Simulation summary

HSE06 hybrid DFT predicts that neutral gallium on the arsenic site (site 3 of 3) in Ga$_{4}$Al$_{2}$As$_{3}$Sb$_{3}$ (P3m1) (36-site supercell) has a calculated maximum bandgap in the neighbourhood of the Fermi energy of 0.388 eV and a calculated HOMO-LUMO energy gap ΔE$_{HL}$ of 0.000 eV.

r2SCAN meta-GGA predicts that the neutral bromine self-interstitial in YTlGeBr$_{6}$ (P312) (27-site supercell) has a calculated maximum bandgap in the neighbourhood of the Fermi energy of 2.733 eV and a calculated HOMO-LUMO energy gap ΔE$_{HL}$ of 0.235 eV.

MGGAC predicts that Sr$_{3}$CaS$_{4}$ (P4/mmm) has a calculated maximum bandgap in the neighbourhood of the Fermi energy of 3.296 eV and a calculated HOMO-LUMO energy gap ΔE$_{HL}$ of 3.296 eV.

B3PW91 predicts that Sb substituting for S in BaPdS2 (Cmcm) (1 in 16) (remark: doubtful: the step to a band edge, which was taken from another method's bands, may not hold here) has a calculated maximum bandgap in the neighbourhood of the Fermi energy of 1.295 eV and a calculated HOMO-LUMO energy gap ΔE$_{HL}$ of 1.295 eV.